DFT results

| crystal | space group | functional | InGa3Al2N6–InGa3Al2As6 mixing energy (Cm endmembers as reference) [meV/atom] |
|---|---|---|---|
| InGa3Al2As5N | Cm, monoclinic | WC | 156.2 |